Computed values

TiHf$_{3}$CN$_{3}$ (P4/mmm, No. 123), using the Hf$_{3}$ZrCN$_{3}$ cell parameters
functional: GGA-PBEsol
bulk resistivity at room temperature: 21.3 μΩ-cm

AuCaAs (I4$_{1}$md, No. 109)
functional: PBEsol+D3(BJ)
DOS near E$_{F}$ (about ±0.2 eV): 0.323 states/eV per atom

LiTiRhPb (F-43m)
functional: r²SCAN
remark: doubtful
CBM effective mass: 4.31 mₑ

hafnium trisulfide (P2$_{1}$/m, No. 11), +3% strain along [100], no Poisson relaxation
functional: MS2
theoretical bandgap: 1.29 eV
measured: unstrained HfS3 (ZrSe3 type, P21/m): optical gap = 1.95 eV (diffuse reflectance spectroscopy)